{"formula": "NaLiLu2O4", "sg": "R-3m", "xc": "HSE06", "theoretical band gap E_g [eV]": 5.86}
{"formula": "Be12 Sc1", "sg": "#139", "xc": "GGA-PBE", "net magnetization [μB per atom]": 0.00}
{"formula": "Gd2Th5O13", "sg": "P1", "xc": "r²SCAN", "formation energy from the elements [eV per atom]": -4.03}
{"formula": "Hg3CrSe2F6", "sg": "P-3m1", "xc": "r2SCAN+rVV10", "crystallographic density D_x [g cm⁻³]": 6.97, "E_compound − E_competing phases [meV/atom]": 60, "cohesive energy per atom [eV per atom]": 3.09}
{"formula": "RbMoF6", "sg": "P42/mcm", "xc": "GGA-PBE", "crystallographic density D_x [g cm⁻³]": 3.13, "E_compound − E_competing phases [meV/atom]": -70, "cohesive energy per atom [eV per atom]": 4.44}
{"formula": "Li1 Mn5 O6", "sg": "#2", "xc": "r2SCAN+U", "maximum local magnetic moment [μ_B]": 4.11, "μ_0M [T]": 0.00, "absolute spin polarisation at the Fermi level [%]": 0.0, "E(lowest non-FM order) − E(FM) [meV per magnetic atom]": -41}
{"formula": "Cl3 Cr1 Tl1", "sg": "#62", "xc": "r2SCAN+U+rVV10", "net magnetization [μB per atom]": 0.80}
{"formula": "Co1 Li2 O3", "sg": "#12", "xc": "r²SCAN", "formation energy from the elements [eV per atom]": -1.74}
{"formula": "Al2 Se4 Sr1", "sg": "#40", "xc": "r2SCAN+rVV10", "crystallographic density D_x [g cm⁻³]": 4.08, "E_compound − E_competing phases [meV/atom]": 12, "cohesive energy per atom [eV per atom]": 4.35}
{"formula": "N1 O2 Y1 Zr1", "sg": "#62", "xc": "r²SCAN", "volume per atom [Å^3/atom]": 13.1}
{"formula": "KAgF4", "sg": "I4/mcm", "xc": "QSGW", "minimum vertical gap E_g,dir in qsGW [eV]": 7.93}
{"formula": "La3SmAl2", "sg": "Pmc21", "xc": "the free ion's multiplets", "effective magnetic moment of the free f ion at 300 K [μ_B]": 1.6}
{"formula": "Ge2 La2 Mg1", "sg": "#127", "xc": "GGA-PBE", "crystallographic density D_x [g cm⁻³]": 5.67, "E_compound − E_competing phases [meV/atom]": -46, "cohesive energy per atom [eV per atom]": 4.25, "DOS(E_F) [per eV per atom]": 0.42}
{"formula": "B3 beryllium telluride", "xc": "r2SCAN+rVV10", "formation energy from the elements [eV per atom]": -0.46}
{"formula": "Be1 K1 Si1", "sg": "#187", "xc": "r²SCAN", "net magnetization [μB per atom]": 0.12}
{"formula": "Na2MnTe2", "sg": "Ibam", "xc": "r2SCAN+rVV10", "compression modulus [GPa]": 24}